First-principles data

We ran r²SCAN+rVV10 on orthorhombic AuCs2S4V (Fddd, #70) and found that its unsigned quadrupole coupling constant (QCC) of V is 0.817 MHz, its highest NQR transition frequency for V is 0.170 MHz, its Vzz at the S nucleus is 7.29 ×10²¹ V/m², its (Vxx − Vyy)/Vzz at the S site is 0.70, its unsigned quadrupole coupling constant (QCC) of S is 12.2 MHz and its highest NQR transition frequency for S is 6.60 MHz.
When NaYAt4 (P2/m) is calculated with r²SCAN+rVV10, the minimum yttrium–astatine bond distance d_min is 3.09 angstrom and the minimum sodium–astatine bond distance d_min is 3.24 angstrom.
When Sc5Sb2As (Pnma) is calculated with r2SCAN, the formation energy from the elements is -1.09 eV per atom.
When tetragonal Co2Ge2Zr (I4/mmm, #139) is calculated with r2SCAN, the orbital-resolved DOS at EF for Zr 4d (eV⁻¹ per Zr atom) is 0.68, the orbital-resolved DOS at EF for Co 3d (eV⁻¹ per Co atom) is 0.67, the orbital-resolved DOS at EF for Ge 4s (eV⁻¹ per Ge atom) is 0.018 and the orbital-resolved DOS at EF for Ge 4p (eV⁻¹ per Ge atom) is 0.12.
We ran r2SCAN on AuBiAs2 (C2/m) and found that its unscreened free-electron (Drude) plasma energy is 6.22 eV, its minimum Drude plasma frequency over polarization directions is 5.52 eV, its lowest plasmon energy is 16.68 eV, its LSPR quality factor −ε′/ε″ (λ = 633 nm) is 0.25, its solar absorptance αs (opaque) is 37 % and its light transmittance τv of a 10 nm layer is 24 %.
When CaYbBr4 (Cmmm) is calculated with r²SCAN+rVV10 shifted to the HSE06 gap, the zero-frequency electronic refractive index is 1.75, the ε∞ is 3.06, the index of refraction n for 589 nm light is 1.79, the optical birefringence (λ → ∞) is 0.036, the birefringence at 589 nm is 0.044 and the Abbe number is 25.
When monoclinic O8P2PbPt (C2/m, #12) is calculated with r2SCAN, the Vzz at the Pb nucleus is -20.4 ×10²¹ V/m², the (Vxx − Vyy)/Vzz at the Pb site is 0.29, the Vzz at the P nucleus is -2.93 ×10²¹ V/m² and the (Vxx − Vyy)/Vzz at the P site is 0.13.
We ran r2SCAN on La5RhAu2 (Pbam) and found that its shear modulus of elasticity is 14.0 GPa, its Young modulus is 38.3 GPa, its Poisson coefficient is 0.37, its mass density is 8.27 g/cm³, its bulk modulus B is 47.1 GPa and its universal anisotropy is 0.15.
When triclinic CmPSe4 (P-1, #2) is calculated with r²SCAN+rVV10, the electron effective mass at 14° from the a axis is 0.55 m_0, the effective electron mass at 16° to the b* axis is 0.74 m_0 and the effective mass mn* for electrons 10° away from the c axis is 2.5 m_0.
When tetragonal Ge4La2Rh3Ru (P-4m2, #115) is calculated with r2SCAN, the formation energy from the elements is -0.92 eV per atom.
We ran r2SCAN on orthorhombic Ga3Sn5 (Cmmm, #65) and found that its optical reflectivity R at 450 nm is 87 %, its optical reflectivity R at 550 nm is 85 %, its optical reflectivity R at 633 nm is 83 % and its optical reflectivity R at 650 nm is 83 %.
When tetragonal Cl5ORb2Tc (I4mm, #107) is calculated with r²SCAN+rVV10, the n(Cl 3p) per atom summed over filled states is 5.5 and the centre of gravity of the occupied Cl 3p states with respect to the top of the valence band is -2.70 eV.
When NbCuZn (P21/m) is calculated with r2SCAN, the unscreened free-electron (Drude) plasma energy is 5.08 eV, the minimum Drude plasma frequency over polarization directions is 4.24 eV, the lowest plasmon energy is 16.44 eV, the LSPR quality factor −ε′/ε″ (λ = 633 nm) is 0.27, the solar absorptance αs (opaque) is 35 % and the light transmittance τv of a 10 nm layer is 23 %.
We ran r2SCAN on orthorhombic CoRh5Ta2 (Pbam, #55) and found that its average QTAIM charge of Ta is 1.54 e, its average QTAIM charge of Co is 0.05 e and its average QTAIM charge of Rh is -0.63 e.
When orthorhombic AuHfZnZr (Amm2, #38) is calculated with r2SCAN, the calculated Eg^SOC is 0.00 eV.
When monoclinic F6K2PuRb (P21/c, #14) is calculated with r²SCAN+U, the net spin moment is 0.50 Bohr magnetons per atom.